trigonal CoPd$_3$Ge$_2$ (cobalt palladium germanide) (P3m1), constrained to the CoNi$_3$Ge$_2$ lattice
functional: OFR2
electronic density of states near the Fermi level (within about 0.4 eV): 0.462 states/eV per atom

orthorhombic V$_2$MoSe$_8$ (vanadium molybdenum selenide) (Cmm2)
functional: TASK
electronic density of states near the Fermi level (within about 0.4 eV): 0.322 states/eV per atom

tetragonal Ni$_6$CuAgGa$_4$ intermetallic (I4/mmm)
functional: HSE06 hybrid DFT
electronic density of states near the Fermi level (within about 0.4 eV): 0.327 states/eV per atom

cubic ScB$_{12}$, at p = 6 GPa
functional: SCAN
electronic density of states near the Fermi level (within about 0.4 eV): 0.075 states/eV per atom

CrGaBr2F (P4/mmm), spins alternating (100) planes
functional: TASK
electronic density of states near the Fermi level (within about 0.4 eV): 0.187 states/eV per atom
maximum local spin moment: 3.845 μB

cubic TiNb$_{15}$ intermetallic (Pm$\bar{3}$m), +2.4% biaxial strain parallel to (110), zero out-of-plane strain
functional: r2SCAN+D3(BJ)-ATM
electronic density of states near the Fermi level (within about 0.4 eV): 1.456 states/eV per atom
elastic strain energy: 23.14 meV/atom
average in-plane stress (tensile positive): 8.047 GPa

orthorhombic Pd$_2$Cu$_7$Sn$_3$ intermetallic (Imm2)
functional: r2SCAN meta-GGA
electronic density of states near the Fermi level (within about 0.4 eV): 0.304 states/eV per atom

trigonal MoReS$_4$ (molybdenum rhenium sulfide) (P$\bar{3}$m1), at p = 1 GPa
functional: r2SCAN+D3(BJ)
electronic density of states near the Fermi level (within about 0.4 eV): 0.517 states/eV per atom

Ti4CoCu8Al3 (P4/mmm), at 8 GPa
functional: HSE06 hybrid DFT
remark: doubtful: the cell isn't fully relaxed
electronic density of states near the Fermi level (within about 0.4 eV): 0.391 states/eV per atom
spin polarization near the Fermi level: 6.90 %
maximum local spin moment: 2.278 μB

orthorhombic AlB$_5$N$_3$Sb$_3$ (Amm2), constrained to the AlB$_5$N$_3$As$_3$ lattice
functional: r2SCAN+rVV10
remark: doubtful
electronic density of states near the Fermi level (within about 0.4 eV): 0.236 states/eV per atom

monoclinic SrCaMn$_8$As$_4$ (strontium calcium manganese arsenide) (P2/m)
functional: DFT (PBEsol)
remark: doubtful
electronic density of states near the Fermi level (within about 0.4 eV): 0.716 states/eV per atom
spin polarization near the Fermi level: 10.06 %
maximum local spin moment: 2.167 μB

hexagonal LaAlBi$_2$ intermetallic (P6/mmm)
functional: DFT (PBEsol)
remark: doubtful
electronic density of states near the Fermi level (within about 0.4 eV): 0.288 states/eV per atom

Ta6S (P-1)
functional: r2SCAN+SOC
electronic density of states near the Fermi level (within about 0.4 eV): 0.586 states/eV per atom

hexagonal Cu$_9$InSn$_2$ intermetallic (P$\bar{6}$m2), constrained to the Ag$_9$InSn$_2$ lattice
functional: AM05
electronic density of states near the Fermi level (within about 0.4 eV): 0.341 states/eV per atom

rhombohedral Ge$_3$Bi$_2$Te$_6$ (R3m), at p = 2 GPa
functional: r2SCAN+rVV10
electronic density of states near the Fermi level (within about 0.4 eV): 0.260 states/eV per atom

rhombohedral VMnCo$_4$Ga$_2$ intermetallic (R$\bar{3}$m), (0001)-plane biaxial strain: +3%
functional: r2SCAN meta-GGA
electronic density of states near the Fermi level (within about 0.4 eV): 0.617 states/eV per atom
spin polarization near the Fermi level: 16.89 %
maximum local spin moment: 3.454 μB
elastic strain energy: 25.12 meV/atom
average in-plane stress (tensile positive): 10.70 GPa

Ca4Ni4Si3Ge (R3), +1.5% biaxial strain in the (0001) plane
functional: HSE06 hybrid DFT
electronic density of states near the Fermi level (within about 0.4 eV): 0.253 states/eV per atom
elastic strain energy: 3.626 meV/atom
average in-plane stress (tensile positive): 1.950 GPa

monoclinic In$_4$Pd$_6$SnPb intermetallic (C2/m)
functional: HSE06 hybrid DFT
electronic density of states near the Fermi level (within about 0.4 eV): 0.245 states/eV per atom

tetragonal Pt$_2$NiZn intermetallic (I4/mmm), AFM stacking of FM (110) layers
functional: HISS
electronic density of states near the Fermi level (within about 0.4 eV): 0.216 states/eV per atom
maximum local spin moment: 1.430 μB

Ta12RhAuSb2 (Pmm2), +1.6% biaxial strain in the (001) plane
functional: MS-B86bl
electronic density of states near the Fermi level (within about 0.4 eV): 0.830 states/eV per atom

tetragonal PdMn intermetallic (P4/mmm)
functional: WC
electronic density of states near the Fermi level (within about 0.4 eV): 0.544 states/eV per atom
maximum local spin moment: 3.577 μB
experimental value: PdMn (CuAuI type, P4/mmm): ordered moment 4.4 μB (for Mn, 298 K, neutron diffraction)

orthorhombic NTe (Cmcm)
functional: r2SCAN+D3(BJ)
electronic density of states near the Fermi level (within about 0.4 eV): 0.206 states/eV per atom

monoclinic ZrTa$_3$C$_2$ (zirconium tantalum carbide) (C2/m)
functional: DFT (PBEsol)
electronic density of states near the Fermi level (within about 0.4 eV): 0.528 states/eV per atom

monoclinic CuGeSiP$_3$ (Cm), Cm ordered phase, 57% dissimilar pairs
functional: r2SCAN meta-GGA
electronic density of states near the Fermi level (within about 0.4 eV): 0.168 states/eV per atom
total energy minus that of the Cm configuration in which 71% of pairs are unlike: 51.83 meV/atom